- amorphous SiO₂ surface with an OH density of 4.1 nm⁻², reaction O-H* + Ru(tmm)(CO)3 → O-Ru(CO)3(tmm·H)* (Ru(tmm)(CO)3 = tricarbonyl(trimethylenemethane)ruthenium) at a full inhibitor layer of (dimethylamino)trimethylsilane (bound by SiMe3(NMe2) + H* → SiC3H9* + C2H7N; 2.8 per nm²), 1.45 nm² cell: optB88-vdW//r2SCAN+rVV10 (remark: not checked against measurements; an unconfirmed saddle; one patch of a glass that a learned potential made; the slab has a lower form) ΔE_TS (vs. separated reactants) 2.21 eV, E_a from the adsorbed state 2.93 eV, ΔE_TS, inhibited minus uninhibited surface, each at its best site 2.31 eV
- bare ruthenium(0001), reaction [C4H10O3P]H* + Ru(EtCp)2 → [C4H10O3P]Ru(EtCp)* + EtCpH (Ru(EtCp)2 = bis(ethylcyclopentadienyl)ruthenium) at a full inhibitor layer of butylphosphonic acid (bound by BuPO3H2 → PC4H10O3* + ½ H2; 5.7 per nm²), less one molecule per cell,, 1.57 nm² cell: optB88-vdW//r2SCAN+rVV10 (remark: not checked against measurements; from a constrained structure, not a true saddle; the reference layer relaxed to a lower form) ΔE_TS (vs. separated reactants) 3.18 eV, E_a from the adsorbed state 4.13 eV
- bare W(110), reaction [CH3O3S]* + MoCl5 → Cl* + [CH3O3S]MoCl4* at a full inhibitor layer of methanesulfonic acid (bound by MeSO3H → CH3SO3* + ½ H2; 6.1 per nm²), 1.48 nm² cell: rev-vdW-DF2//r2SCAN+rVV10 (remark: not checked against measurements; from a constrained structure, not a true saddle) ΔE_TS (vs. separated reactants) 2.97 eV
- amorphous Si3N4 with 4.3 NH2 and 4.3 NH per nm², reaction Ru(PhEt)(Et-chd) → Ru(PhEt)* + Et-chd (Ru(PhEt)(Et-chd) = (1-ethyl-1,4-cyclohexadiene)(ethylbenzene)ruthenium) at a full inhibitor layer of acetic acid (bound by AcOH + NH2* → C2H3O2* + NH3; 4.3 per nm²), 1.16 nm² cell: ωB97M-V//r2SCAN+rVV10 (remark: not checked against measurements; from a constrained structure, not a true saddle; its edge-sharing tetrahedra may be unusually reactive; one patch of a glass that a learned potential made; the products lie above the transition state; the slab has a lower form) ΔE_TS (vs. separated reactants) 1.56 eV
- amorphous Al₂O₃ surface with an OH density of 7.2 nm⁻², reaction Mo(CO)6 → Mo(CO)5* + CO at a full inhibitor layer of bis(dimethylamino)dimethylsilane (bound by SiMe2(NMe2)2 + H* → SiC4H12N* + C2H7N; 1.8 per nm²), 1.11 nm² cell: rev-vdW-DF2//r2SCAN+rVV10 (remark: not checked against measurements; one patch of a glass that a learned potential made; the slab has a lower form) ΔE_TS (vs. separated reactants) 1.19 eV, E_a from the adsorbed state 1.62 eV, ΔE_rxn (separated reactants → adsorbed products) 0.63 eV, reaction energy to the fully separated products, referenced to the separated reactants 0.84 eV